4H-SiC, substitutional Zn impurity at the Si site (Zn$_{\mathrm{Si}}$), 4H polytype, charge 0, spin 1, on the hexagonal site of Si, about Cs symmetry, nucleus: Si with 4 C at 1.87 to 1.90 Å, 1.87 Å from the atom with the most spin; r2SCAN on HSE06 geometries (remark: the isotropic part lacks core polarization); A$_{iso}$(²⁹Si) 10.0 MHz; axial component b of the ²⁹Si hyperfine tensor (A∥ = a + 2b) -0.67 MHz
β-Si3N4 (P63/m), Si on N's site, charge +2, spin 1/2, on the N site with 3 Si at a mean 1.73 Å, about C1 symmetry, nucleus: Si with 3 N at 1.68 to 1.70 Å and 1 Si at 2.33 Å, 2.33 Å from the atom with the most spin; HSE06 hybrid DFT (remark: the isotropic part lacks core polarization); A$_{iso}$(²⁹Si) -69.0 MHz; axial component b of the ²⁹Si hyperfine tensor (A∥ = a + 2b) -19.4 MHz
diamond cubic Si (Fd-3m), Sb on Si's site next to interstitial C, charge +2, spin 1/2, about Cs symmetry, nucleus: Si with 1 C at 1.85 Å and 3 Si at 2.34 to 2.43 Å, 1.85 Å from the atom with the most spin; DD-PBE0 on HSE06 geometries (remark: the isotropic part lacks core polarization); A$_{iso}$(²⁹Si) 21.3 MHz; axial component b of the ²⁹Si hyperfine tensor (A∥ = a + 2b) -1.80 MHz
alpha-quartz SiO$_{2}$, P-O pair (P$_{\mathrm{Si}}$–O$_{\mathrm{i}}$), charge 0, spin 1/2, about C2 symmetry, nucleus: Si with 4 O at 1.61 Å, 3.39 Å from the atom with the most spin; DD-PBE0 on HSE06 geometries (remark: the isotropic part lacks core polarization); A$_{iso}$(²⁹Si) 0.02 MHz; axial component b of the ²⁹Si hyperfine tensor (A∥ = a + 2b) -0.34 MHz